First-principles data

compound & space group & system & method & result \\
\hline
SnC4Si7 & Cm & - & PET-OMat-S (machine-learned potential) & atomic volume 13.9 Å³ per atom \\
VHf$_{2}$Se$_{3}$Te$_{3}$ & #8 & - & HSE06+D3(BJ) & magnetization M 0.17 μB/atom \\
Nb$_{2}$CN & #194 & - & MS-PBEl & density of electronic states g(E) within roughly 0.2 eV on either side of the Fermi level 0.358 states/eV per atom \\
PbSr$_{2}$Ba$_{2}$GeS$_{8}$ & #6 & - & M11 & onset of the high-absorption region (α ≥ 10/μm) 6.835 eV; reflectance at 589 nm 9.437 %; real refractive index (589 nm) 1.887; optical constant k at λ = 589 nm 0.000; real refractive index (193 nm) 2.224; optical constant k at λ = 193 nm 0.000 \\
PtZnCaGe$_{2}$ & #119 & Cd at the Ca position, substituted fraction x = 1/5 & r²SCAN & density of electronic states g(E) within roughly 0.4 eV on either side of the Fermi level 0.311 states/eV per atom \\
ScHfAu4 & - & (010) film, about 9 Å thick ({100} on the underlying tetragonal axes) & HSE06 & density of electronic states g(E) within roughly 0.2 eV on either side of the Fermi level 0.331 states/eV per atom \\
SnAlMg$_{4}$ & #123 & Hg at the Al position, substituted fraction x = 1/4 & HSE06 & density of electronic states g(E) within roughly 0.4 eV on either side of the Fermi level 0.269 states/eV per atom \\
IrRh5Pt4 & P4/mmm & - & PBEsol & density of electronic states g(E) within roughly 0.4 eV on either side of the Fermi level 1.463 states/eV per atom \\